Calculated properties

A Zn atom (neighbours O at 1.86, 1.95, 2.00 and 2.18 Å; nearest metal Ga at 2.86 Å; 4.53 Å from the defect) at interstitial H (charge 0; as H on metal; nearest metals Zn at 1.6 Å, In at 2.1 Å, Zn at 3.2 Å, In at 3.5 Å and Ga at 3.6 Å) in low-density a-InGaZnO4 (ρ = 4.75 g/cm³) was studied in LAK on r2SCAN geometries (remark: a learned potential made the glass; the structure isn't a minimum in HSE06; the isotropic part lacks core polarization; this form is never the stable one in HSE06), where its ⁶⁷Zn isotropic hyperfine parameter A_iso equals -4.5 MHz, its principal ⁶⁷Zn hyperfine coupling constant of smallest magnitude equals -1.6 MHz, its principal value of A(⁶⁷Zn) with the second-largest magnitude equals -4.6 MHz and its principal ⁶⁷Zn HFCC (largest in magnitude) equals -7.2 MHz.